DFT results

Task: estimate the r²SCAN result for Al6ThSm (P-6m2, no. 187).
Answer: volume 20.9 Å³ per atom

Task: estimate the r²SCAN result for WTaRbO6 (Ima2, no. 46).
Answer: volume 15.6 Å³ per atom